DFT results

formula  space group  system  method  remark  result
BaMnRhO6  P312  -  DFT-r2SCAN  -  rms displacement at 298 K (O, c) 0.107 Å; rms displacement at 298 K (O, perpendicular to c) 0.094 Å
VSb3P6O24  P1  -  r2SCAN+U  without LO-TO splitting  highest zone-center phonon frequency 1304 cm-1
Ba4TeSe2S  Imma  -  r2SCAN+rVV10 and r2SCAN  -  strongest infrared line 99 cm-1; strongest infrared line's intensity 211 km/mol; total infrared intensity 1814 km/mol; highest polar longitudinal frequency 197 cm-1
loellingite FeAs2  -  -  DFT-r2SCAN  -  highest polar longitudinal frequency 371 cm-1
4H-CdBr2  -  conduction-band electrons  r2SCAN + spin-orbit coupling  -  Seebeck coefficient at 600 K (doping 1e+18 per cm³) -426 μV/K; Seebeck coefficient at 600 K (doping 1e+19 per cm³) -234 μV/K; Seebeck coefficient at 600 K (doping 1e+20 per cm³) -85 μV/K
Zr4C3N  Pm-3m  -  DFT-r2SCAN  -  resistivity rise at 300 K 0.49 % per K; resistivity at 77 K 1.1 μΩ cm; resistivity of 8nm wire along best of three axes at 300 K 31 μΩ cm; current weighted mean free path at 300 K 11 nm; Drude lifetime at 300 K 13 fs; electronic thermal conductivity by Wiedemann Franz at 300 K 42 W/(m K)
CuGa3As2Te2  P-4m2  holes  HSE06 + spin-orbit coupling  -  Seebeck coefficient at 600 K (doping 1e+18 per cm³) 516 μV/K; Seebeck coefficient at 600 K (doping 1e+19 per cm³) 328 μV/K; Seebeck coefficient at 600 K (doping 1e+20 per cm³) 177 μV/K; Seebeck coefficient at 600 K (doping 1e+21 per cm³) 84 μV/K
GaIrLi2  F-43m  valence-band holes  HSE06 + spin-orbit coupling  -  Seebeck coefficient at 900 K (doping 1e+18 per cm³) -10 μV/K; Seebeck coefficient at 900 K (doping 1e+19 per cm³) -10 μV/K; Seebeck coefficient at 900 K (doping 1e+20 per cm³) -10 μV/K; Seebeck coefficient at 900 K (doping 1e+21 per cm³) -11 μV/K